DFT results

With GGA-PBEsol, we obtain for tetragonal Ta3Si2 (P4/mbm, tetragonal) a DOS within ~0.4 eV of EF of 0.532 states/eV per atom. Calculations on trigonal Ru7Rh5 (P3m1, trigonal) with LAK yield a DOS within ~0.4 eV of EF of 1.009 states/eV per atom. Calculations on cubic CaCu4In (F-43m, cubic) with DFT-LDA yield a DOS within ~0.4 eV of EF of 0.421 states/eV per atom. Calculations on a neutral Si_i center in trigonal SnSi15 (P3m1, trigonal) (64 atoms per supercell) with TM (remark: doubtful: a label or description may not fit the structure that was computed) yield a DOS within ~0.4 eV of EF of 0.104 states/eV per atom. With GGA-PBEsol, we obtain for a Mn_Mg center in hexagonal MgLa3Bi5 (P63/mcm, hexagonal) (substituted fraction x = 1/4) a DOS within ~0.4 eV of EF of 0.532 states/eV per atom, a spin polarization near the Fermi level of 7.27 %, a cell spin magnetic moment of 2.986 μ_B and a largest local magnetic moment (spin contribution) of 3.603 μ_B. With DFT-LDA, we obtain for Ti3CuAl8 (Imm2) a DOS within ~0.4 eV of EF of 0.464 states/eV per atom. With GGA-PBEsol, we obtain for an Ir_Co center in tetragonal CoNi (I41/amd, tetragonal) (substituted fraction x = 1/16) a DOS within ~0.4 eV of EF of 1.187 states/eV per atom, a spin polarization near the Fermi level of -61.17 %, a cell spin magnetic moment of 35.8 μ_B and a largest local magnetic moment (spin contribution) of 1.789 μ_B. Calculations on an Ir_Co center in rhombohedral MoRu10Co (R-3, rhombohedral) (substituted fraction x = 1/4) with AM05 yield a DOS within ~0.4 eV of EF of 1.102 states/eV per atom.